## α-cristobalite SiO2(101) with 4.9 single silanols per nm², band of the O-C stretch of CH3 bonded to O (mixed with the Hf-O stretch of O bonded to C and Hf; the higher in wavenumber of 2 such; one mode per cell) at the reacting site after the step O-Hf(OMe)3* + H2S → O-Hf(OMe)2(SH)* + MeOH (earlier: Hf(OMe)4 monomer binds at O-H and loses OMe as MeOH), 1.6 nm² cell
PBEsol results
remark: the product may have lower forms
mean length of the stretching bonds: 1.393 Å